In2SnBi [Pmmn] by r²SCAN+rVV10 => rigidity modulus 24.3 GPa, elastic modulus (E) 63.0 GPa, Poisson's ratio (μ) 0.30, calculated density 8.29 g/cm3, bulk modulus under hydrostatic loading 51.4 GPa, A^U 1.1
rhombohedral SnCr₂MgSe₆ [#146] by r2SCAN meta-GGA => rigidity modulus 37.9 GPa, elastic modulus (E) 96.6 GPa, Poisson's ratio (μ) 0.28, calculated density 5.40 g/cm3, bulk modulus under hydrostatic loading 71.5 GPa, A^U 0.13